Calculated properties

Q: What does r2SCAN+rVV10 give for Nb3BS in Cmcm?
A: The magnetization M is 0.00 μ_B/atom.

Task: estimate the r2SCAN+rVV10 result for La2IrGe2 in Cmcm.
Answer: magnetization M 0.00 μ_B/atom

Task: estimate the r2SCAN+rVV10 result for Ag2WTe4 in I-42m.
Answer: magnetization M 0.00 μ_B/atom

Q: What does r2SCAN give for Au5Ga in P6_3/mcm?
A: The magnetization M is 0.00 μ_B/atom.

Q: What does PBE give for BaTh3Si4 in Pmmn?
A: The magnetization M is 0.00 μ_B/atom.

Task: estimate the r2SCAN result for BaPd2As2 in P4/mmm.
Answer: magnetization M 0.00 μ_B/atom

Task: estimate the r2SCAN+rVV10 result for NbO2Cl (niobium dioxide chloride) in P2_1/m.
Answer: magnetization M 0.00 μ_B/atom

Task: estimate the r2SCAN result for CaRhGe in P4/nmm.
Answer: magnetization M 0.00 μ_B/atom

Task: estimate the r2SCAN result for MgPd3B in Pm-3m.
Answer: magnetization M 0.00 μ_B/atom

Q: What does r2SCAN give for NaMgH3 in R-3?
A: The magnetization M is 0.00 μ_B/atom.

Q: What does r2SCAN give for LiSi5BO12 in P2?
A: The magnetization M is 0.00 μ_B/atom.

Task: estimate the r2SCAN result for Li4Pd3H3 in P4/mmm.
Answer: magnetization M 0.00 μ_B/atom